First-principles data

1. amorphous In-Zn oxide (In:Zn = 1:3), In atom (bonded to 5 O at 2.11 to 2.19 Å), defect-free, quenched sample 6: HSE06 on r²SCAN geometries (remark: such values missed their lab check, which had only other elements; a learned potential made the glass) quadrupole coupling C_Q of ¹¹⁵In 240 MHz
2. a-InGaZnO (In:Ga:Zn = 1:2:1), In atom (bonded to 5 O at 2.11 to 2.34 Å), pristine structure from quench run 6: DFT (r2SCAN) (remark: such values missed their lab check, which had only other elements; a learned potential made the glass) quadrupole coupling C_Q of ¹¹⁵In 198 MHz, field-gradient asymmetry η 0.81
3. a-InGaZnO (In:Ga:Zn = 3:2:1), In atom (bonded to 6 O at 2.12 to 2.22 Å), pristine structure from quench run 6: DFT (r2SCAN) (remark: such values missed their lab check, which had only other elements; a learned potential made the glass) quadrupole coupling C_Q of ¹¹⁵In -82 MHz, field-gradient asymmetry η 0.84
4. a-InGaZnO (In:Ga:Zn = 2:1:3), In atom (bonded to 5 O and 1 H; to 5 O without the defect; 1.88 Å from the defect) at interstitial H (charge -1; as H on metal; nearest metals Zn at 1.9 Å, In at 1.9 Å, Zn at 2.1 Å, Zn at 2.2 Å and In at 3.4 Å): HSE06 on r²SCAN geometries (remark: such values missed their lab check, which had only other elements; a learned potential made the glass; usually not the lowest form at this charge; includes a lasting rearrangement of the glass) quadrupole coupling C_Q of ¹¹⁵In 247 MHz
5. amorphous indium gallium oxide with an atomic In:Ga ratio of 1:5, In atom (with a share of the trapped electrons; neighbours O at 2.15, 2.17, 2.19 and 2.44 Å; H at 1.89 Å; nearest metal Ga at 2.66 Å; 1.74 Å from the defect) at an O vacancy holding one H (charge -1; as H on metal; the missing O was bonded to 1 In and 2 Ga; nearest metals Ga at 1.6 Å, In at 1.7 Å, Ga at 2.2 Å, Ga at 3.3 Å and In at 3.4 Å): LAK on r²SCAN geometries (remark: such values missed their lab check, which had only other elements; a learned potential made the glass; metals trap two of the electrons, and in HSE06 such forms are almost never as stable as charge +1; includes a lasting rearrangement of the glass) quadrupole coupling C_Q of ¹¹⁵In -128 MHz, field-gradient asymmetry η 0.77
6. a-In2O3, In atom (bonded to 5 O at 2.09 to 2.28 Å), pristine structure from quench run 7: DFT (r2SCAN) (remark: such values missed their lab check, which had only other elements; a learned potential made the glass) quadrupole coupling C_Q of ¹¹⁵In 374 MHz, field-gradient asymmetry η 0.46
7. amorphous indium zinc oxide with an atomic In:Zn ratio of 1:2, In atom (bonded to 6 O at 2.06 to 2.36 Å), pristine structure from quench run 5: HSE06 on r²SCAN geometries (remark: such values missed their lab check, which had only other elements; a learned potential made the glass; the sign means little, as η is near 1) quadrupole coupling C_Q of ¹¹⁵In 171 MHz
8. amorphous indium gallium oxide with an atomic In:Ga ratio of 1:1, In atom (neighbours O at 2.07, 2.07, 2.13, 2.17 and 2.18 Å; nearest metal Ga at 3.14 Å; 2.66 Å from the defect) at interstitial H (charge +1; as a hydroxyl; nearest metals In at 2.7 Å, In at 2.7 Å, In at 2.8 Å, Ga at 3.0 Å and Ga at 3.4 Å): HSE06 on r²SCAN geometries (remark: such values missed their lab check, which had only other elements; a learned potential made the glass; the sign means little, as η is near 1) quadrupole coupling C_Q of ¹¹⁵In 72 MHz, field-gradient asymmetry η 0.92